harmonic transition-state theory on rev-vdW-DF2 run on bond scission of adsorbed CH₃OH that gives CH₂OH* and H* on molybdenum (111) (remark: this method missed its lab check on barriers) finished: log₁₀ of the forward rate constant kf (s⁻¹) at 200 °C = 5.3, log₁₀ of the forward rate constant kf (s⁻¹) at 300 °C = 6.5, log₁₀ of the forward rate constant kf (s⁻¹) at 400 °C = 7.4, log₁₀(k_−1/s⁻¹), reverse step, per site with θ = 1 for each reacting adsorbate, T = 300 °C = 3.3, log10 of the reactive sticking coefficient at 300 °C = -1.8
r2SCAN+rVV10//rev-vdW-DF2 run on splitting of chemisorbed CH₃C(CH₃)N into adsorbed CH₃C(CH₂)N and a hydrogen adatom on Si-terminated CoSi₂(111) (remark: not checked against measurements) finished: reaction energy with each species adsorbed separately = -0.17 eV
ωB97X-D3(BJ) run on gaseous Os(OH)⁻, quintet, anion of: hydroxoosmium finished: ω_harm (mode 1 of 3, numbered by increasing wavenumber) = 488 1/cm, ω_harm (mode 2 of 3, numbered by increasing wavenumber) = 607 1/cm, ω_harm (mode 3 of 3, numbered by increasing wavenumber) = 3837 1/cm
transition-state theory on optB88-vdW//r2SCAN+rVV10 run on amorphous SiO₂ with 4.1 OH/nm², bis(ethylbenzene)molybdenum adsorbed on a full inhibitor layer of (dimethylamino)trimethylsilane (bound by SiMe3(NMe2) + H* → SiC3H9* + C2H7N; 2.8 per nm²), 1.45 nm² periodic slab model (remark: not checked against measurements; one patch of a glass that a learned potential made; the slab has a lower form; with estimated vibrations) finished: Arrhenius activation energy of molecular desorption at 250 °C = 0.86 eV, log10 of the molecular desorption rate constant in s⁻¹ at 150 °C = 8.2, log10 of the molecular desorption rate constant in s⁻¹ at 250 °C = 10.1, log10 of the molecular desorption rate constant in s⁻¹ at 350 °C = 11.5
rev-vdW-DF2//r2SCAN+rVV10 run on amorphous Al₂O₃ with 7.2 OH/nm², reaction [C6H5S]* + Mo(CO)6 → [C6H5S]Mo(CO)5* + CO at a full inhibitor layer of benzenethiol (bound by PhSH + OH* → C6H5S* + H2O; 2.7 per nm²), 1.11 nm² periodic slab model (remark: not checked against measurements; one patch of a glass that a learned potential made; the slab has a lower form) finished: E(adsorbed products) − E(separated reactants) = -0.07 eV, ΔE_rxn (separated reactants → separated products) = 0.10 eV
r2SCAN meta-GGA run on amorphous InGaZnO₄, O atom (bonded to 2 In and 2 Zn; 2.74 Å from the defect) at an O vacancy (charge 0; the missing O was bonded to 1 In and 2 Ga; nearest metals Ga at 1.6 Å, Ga at 1.8 Å, In at 2.3 Å, Zn at 2.9 Å and Zn at 3.0 Å) (remark: such values missed their lab check; a learned potential made the glass) finished: NQCC C_Q for ¹⁷O = -2.69 MHz, asymmetry parameter of the nuclear quadrupole interaction = 0.23
optB86b-vdW on r2SCAN geometries run on RuAl [Pm-3m], Sn on Ru's site, rich limits set by the pure elements or spontaneous vacancies, ignoring other compounds (remark: not checked against measurements; may not be converged with the cell's size) finished: solution energy of Sn under Ru-rich conditions, relative to bulk Sn = 1.21 eV, solution energy of Sn under Al-rich conditions, relative to bulk Sn = -0.04 eV
scalar-relativistic ωB97M-V run on isolated neutral K–Ba diatomic system, lowest-energy state found, with respect to the isolated atoms (remark: not checked against measurements) finished: pair interaction energy at an interatomic distance of 3.25 Å = 0.649 eV, pair interaction energy at an interatomic distance of 3.5 Å = 0.274 eV, pair interaction energy at an interatomic distance of 3.75 Å = 0.043 eV